ZrScPd16 (space group C2/m, No. 12)
functional: PET-MAD-S 1.6 (machine-learned potential)
V/N: 15.4 Å³ per atom

BaAuAl2Ge (space group I4mm, No. 107), neutral point defect V_Ge, 25-atom cell
functional: DFT-r2SCAN
N(E) within ~0.4 eV of EF: 0.396 states/eV per atom

Fe3As (space group P63/mmc), (0001) surface, 8.4 Å film
functional: DFT-HSE06
calculated energy gap: 0.00 eV

palladium monotelluride (space group R-3m, No. 166), neutral point defect H_i, 28-atom cell
functional: rVV10
N(E) within ~0.4 eV of EF: 0.552 states/eV per atom

PbAl2S4 (space group P4/nbm, No. 125)
functional: DFT-HSE06
calculated energy gap: 2.88 eV

La2BiS (space group R-3m, No. 166)
functional: SOGGA
remark: doubtful: it includes the strain energy of another functional's geometry
formation energy: -1.54 eV per atom

Pb2CdSnTe4 (space group P4mm), (110) surface, 9.5 Å film
functional: DFT-r2SCAN
E_vac − E_CBM: 3.95 eV

molybdenum mononitride (space group P6_3/mmc, No. 194), point defect Ta_Mo (site 2 of 2), 1 in 16
functional: DFT-HSE06
N(E) within ~0.4 eV of EF: 0.285 states/eV per atom

La6IrSn2(10-10) slab (space group P-62m, No. 189), 14.7 Å film
functional: vdW-DF-cx
N(E) within ~0.2 eV of EF: 1.100 states/eV per atom

BeZn4Se3Te2(100) slab (space group Imm2, No. 44), 6.1 Å film
functional: DFT-HSE06
E_vac − E_CBM: 3.56 eV

Al4CN2O (space group I-42m, No. 121), neutral point defect N_C, 40-atom cell
functional: mBEEF
remark: doubtful
total spin moment ms of the cell: 0.407 μB
maximum local spin moment: 0.004 μB

RuGaF6 (space group R-3, No. 148), neutral point defect Ga_Ru, 32-atom cell
functional: DFT-r2SCAN
average displacement of first-nearest-neighbor atoms away from the defect site: -0.101 Å
max. displacement of host atoms: 0.146 Å

Ti2VO5 (space group C2/c, No. 15), point defect Pb_Ti, 1 in 8
functional: r2SCAN+rVV10
total spin moment ms of the cell: 10 μB
maximum local spin moment: 1.945 μB

Pt8Te(001) slab (space group I4/mmm, No. 139), 4.0 Å film
functional: r2SCAN+SOC
E_vac − EF: 5.37 eV

RuRh4Pt7 (space group P-3m1, No. 164), point defect Pd_Rh (site 1 of 2), 25% Pd
functional: DFT-PBEsol
N(E) within ~0.4 eV of EF: 1.480 states/eV per atom

MnReIr8 (space group P4/m, No. 83)
functional: DFT-r2SCAN
total magnetic moment per atom: 0.34 Bohr magnetons per atom